r2SCAN meta-GGA run on α-pentalithium gallate finished: one-dimensional rms displacement of Li atoms at 298 K = 0.102 angstrom, one-dimensional rms displacement of Ga atoms at 298 K = 0.069 angstrom, one-dimensional rms displacement of O atoms at 298 K = 0.080 angstrom
r2SCAN meta-GGA run on coesite (silica) in C2/c, No. 15 finished: one-dimensional rms displacement of Si atoms at 298 K = 0.066 angstrom, one-dimensional rms displacement of O atoms at 298 K = 0.093 angstrom
r2SCAN meta-GGA run on cerussite (lead carbonate) finished: one-dimensional rms displacement of Pb atoms at 298 K = 0.116 angstrom, one-dimensional rms displacement of C atoms at 298 K = 0.105 angstrom, one-dimensional rms displacement of O atoms at 298 K = 0.136 angstrom
r2SCAN+U run on Mg30NiVO32 in P4/mmm, No. 123 finished: one-dimensional rms displacement of Mg atoms at 298 K = 0.063 angstrom, one-dimensional rms displacement of Ni atoms at 298 K = 0.058 angstrom, one-dimensional rms displacement of V atoms at 298 K = 0.053 angstrom, one-dimensional rms displacement of O atoms at 298 K = 0.063 angstrom